Calculated properties

| compound | symmetry | method | net magnetization [μB/atom] |
|---|---|---|---|
| scandium copper germanide (ScCuGe) | F-43m | r2SCAN | 0.00 |
| cesium sodium mercury fluoride (CsNaHg2F6) | Pmc21 | r2SCAN | 0.00 |
| rock salt AlP | Fm-3m | r2SCAN | 0.00 |
| Sb(BO3)(TeO3) | P21 | r2SCAN+rVV10 | 0.00 |
| K5O | Cmcm | r2SCAN | 0.00 |
| sulvanite-type Cu3TaSe4 | P-43m | r2SCAN | 0.00 |
| intermetallic Pt2Au | P63/mmc | r2SCAN | 0.00 |
| In2GeTe3 | Immm | r2SCAN+rVV10 | 0.00 |
| Mg6CuAg2In2Al | P4/mmm | r2SCAN | 0.00 |
| barium indium niobium oxide (Ba2InNbO6) | P4mm | r2SCAN+rVV10 | 0.00 |
| Ag2ZnSiTe4 | I-4 | HSE06 | 0.00 |
| hexagonal Gd2O3 | - | HSE06 | 0.00 |